1. Y2ReOs3 (space group P63/mmc): PBE average volume per atom 18.3 Å³/atom
2. FeThI5Br (space group P1): r2SCAN+U average volume per atom 43.8 Å³/atom
3. LuCd2TaO6 (space group R3): r2SCANh average volume per atom 13.1 Å³/atom
4. Mg4N2Te (space group Fd-3m): PBE average volume per atom 17.4 Å³/atom